{"compound": "Ga4SbAsBi2", "space_group": "I-4", "method": "MGGAC", "hole mass (harmonic mean over directions) [m_e]": 0.070}
{"compound": "Mg3Hg4S5Se2", "space_group": "No. 160", "method": "r2SCAN", "hole mass (harmonic mean over directions) [m_e]": 0.266}
{"compound": "TiSn2S3Se3", "space_group": "No. 156", "method": "SCAN", "hole mass (harmonic mean over directions) [m_e]": 0.224}
{"compound": "K2AgOBr", "space_group": "No. 123", "method": "GAM", "remark": "doubtful", "hole mass (harmonic mean over directions) [m_e]": 1.766}
{"compound": "RbHI2", "space_group": "No. 140", "method": "LDA", "hole mass (harmonic mean over directions) [m_e]": 0.817}
{"compound": "Mg3PI3", "space_group": "No. 6", "method": "vdW-DF2", "remark": "doubtful", "hole mass (harmonic mean over directions) [m_e]": 0.663}
{"compound": "VCoGe", "space_group": "F-43m", "method": "PBEsol", "remark": "doubtful", "hole mass (harmonic mean over directions) [m_e]": 1.423}
{"compound": "HgGaCl", "space_group": "No. 156", "method": "rev-vdW-DF2", "hole mass (harmonic mean over directions) [m_e]": 0.567, "shear modulus (Hill average) [GPa]": 4.18, "Young's modulus (Hill average) [GPa]": 11.46, "elastic constant C11 [GPa]": 24.33, "elastic constant C12 [GPa]": 13.34}